Calculated properties

Formula, Case, Theory, Remark, "log10(net TOF / s⁻¹) at 150 °C, without competing reactions", "log10(net TOF / s⁻¹) at 250 °C, without competing reactions", "log10(net TOF / s⁻¹) at 350 °C, without competing reactions"
amorphous SiO2 with 4.1 OH/nm², "reaction O-H* + AlMe3 → O-AlMe2* + CH4 (AlMe3 = trimethylaluminium) at a full inhibitor layer of acetic acid (bound by AcOH + OH* → C2H3O2* + H2O; 3.4 per nm²), 1.45 nm² supercell, gas pressure 10 Pa", transition-state theory on ωB97M-V//r2SCAN+rVV10, not checked against measurements; one patch of a glass that a learned potential made; the slab has a lower form; with estimated vibrations, -1.2, -1.1, -1.1